First-principles data

| Formula | Case | Method | Remark | Result |
|---|---|---|---|---|
| (101) surface of α-cristobalite SiO2 with a single-silanol density of 4.9 nm⁻² | O atom (in C3H9O5Si; bonded to O and Si) of the adsorbed product of the step O-SiMe(OMe)2* + O3 → O-Si(OMe)2(OOOMe)* (earlier: SiMe(OMe)3 binds at O-H and loses OMe as MeOH), coverage 0.61 per nm² | HSE06 ΔSCF on r2SCAN+rVV10 geometries | its lab check passed, but had no case like this; the product may have lower forms; less sure, as electrons probably drifted into a level that the hole pulls down | O 1s core ionization energy (relative to the vacuum level of the surface with no adsorbate, calibrated using one experimental peak) 538.56 eV; O 1s core-level shift with respect to the substrate line 0.61 eV |
| hydroxylated (-111) surface of monoclinic ZrO2 with 4.5 bridging OH groups per nm² | O atom (bonded to C; accepting an H bond from O) of intact adsorbed RuCpEt(CO)2, coverage 0.75 per nm² | PBEsol ΔSCF on r2SCAN+rVV10 geometries | its lab check passed, but had no case like this | O 1s core ionization energy (relative to the vacuum level of the surface with no adsorbate, calibrated using one experimental peak) 538.48 eV; O 1s core-level shift with respect to the substrate line 3.65 eV |
| surface-hydroxylated m-HfO2(-111) (2.3 OH_t and 2.3 OH_br per nm²) | surface O atom (bonded to Hf, and to Sb of the adsorbate; accepting an H bond from O; level with the adsorbate-free surface's top heavy atom) beside the adsorbed product of the step O-H* + Sb(NMe2)3 → O-Sb(NMe2)2* + HNMe2, coverage 0.76 per nm² | HSE06 ΔSCF on r2SCAN+rVV10 geometries | its lab check passed, but had no case like this; the product may have lower forms; less sure, as electrons probably drifted into a level that the hole pulls down | O 1s core ionization energy (relative to the vacuum level of the surface with no adsorbate, calibrated using one experimental peak) 535.36 eV; O 1s core-level shift with respect to the substrate line 0.17 eV |
| hydroxylated wurtzite ZnO(0001), with 5.6 bridging OH per nm² | surface O atom (bonded to H and Zn, and to Hf of the adsorbate; donating an H bond to O; 0.5 Å above the adsorbate-free surface's top heavy atom; one of 2 alike) beside intact adsorbed HfCp(NMe2)3, coverage 0.92 per nm² | r2SCAN ΔSCF on r2SCAN+rVV10 geometries | its lab check passed, but had no case like this; the slab has an unscreened polarization field; partly dissociated, with a bond stretched by over 18%; the slab's own field lowers the top's lines by roughly 0.2 eV against the substrate's; a bond of the surface opens | O 1s core ionization energy (relative to the vacuum level of the surface with no adsorbate, calibrated using one experimental peak) 533.76 eV; O 1s core-level shift with respect to the substrate line 0.48 eV; initial-state part of BE(O 1s) − BE(substrate O 1s) -0.39 eV |